Formula; System; Theory; Remark; Result
heavily sulfur-doped GaAs (F-43m, 1.4×10²¹ dopant atoms/cm³ on 6.25% of the arsenic sites); periodic array of neutral dopants, at the undoped r2SCAN lattice, no spin-orbit coupling; TASK on r2SCAN geometries; "not checked against measurements; the Fermi level is uncertain; the sampled k-points may miss some valleys"; Fermi level above the conduction band edge 0.879 eV
Bi-substituted Si3Ge (P-4m2, 4.17% of the Si sublattice, dopant concentration 1.5×10²¹ cm⁻³); ordered alloy, periodic array of neutral dopants, site beside 2 Si and 2 Ge, at the undoped r2SCAN lattice, site symmetry mm2, no spin-orbit coupling; TASK on r2SCAN geometries; "not checked against measurements; another form is close in energy, and other methods may prefer it; the sampled k-points may miss some valleys"; Fermi level above the conduction band edge (undoped host with as many electrons in jellium) 0.622 eV